Calculated properties

- cubic V₃Zn₂N (vanadium zinc nitride) (P4₁32), (001) slab, 6.5 Å thick film: HSE06 theoretical band gap E_g 0.00 eV
- tetragonal intermetallic Hf₂FeCu (P4/mmm): HSE12 theoretical band gap E_g 0.00 eV
- rhombohedral Ag₄Sn₂Se₅ (silver tin selenide) (R3̄m): HSE06 theoretical band gap E_g 0.00 eV
- monoclinic intermetallic Mn₂Ni₄Zn₃(001) (C2/m), 7.4 Å thick film: PBEsol theoretical band gap E_g 0.00 eV
- orthorhombic Rb₂LiVS₄ (rubidium lithium vanadium sulfide) (Fddd), (010) slab, 6.5 Å thick film: PBEsol theoretical band gap E_g 1.70 eV
- tetragonal intermetallic Mn₄Co₃Ni(100) (I4/mmm), 10.0 Å thick film: HSE06 theoretical band gap E_g 0.00 eV
- Au2Ag4InSn3 (Amm2): HSE06 theoretical band gap E_g 0.00 eV
- monoclinic Sc₃SiSe (P2₁/m): HSE06 theoretical band gap E_g 0.00 eV